We ran r2SCAN ΔSCF on r2SCAN+rVV10 geometries on a Hf atom (bonded to 4 F, and to 2 O of the surface) of intact adsorbed HfF4 on hydroxylated monoclinic ZrO2(-111), with 4.5 bridging OH per nm² (coverage 0.75 per nm²) (remark: not checked against measurements; a bond of the surface opens; less sure for a transition metal in a compound) and found that its XPS chemical shift of Hf 4f7/2 vs. Hf bonded to 4 F in HfF4(g) is -3.11 eV, its initial-state contribution to the Hf 4f7/2 core-level shift relative to Hf bonded to 4 F in gas-phase HfF4 is -1.21 eV and its Hf 4f7/2 final-state shift (screening part only) vs. Hf bonded to 4 F in HfF4(g) is -1.90 eV.